rhombohedral C$_{3}$HfMoTa$_{2}$ (R3m), Ta-site Pb (PbTa) (site 1 of 2), 1/8 substitution by r2SCAN => electronic DOS in a window of about ±0.4 eV centered on the Fermi energy 0.226 states/eV per atom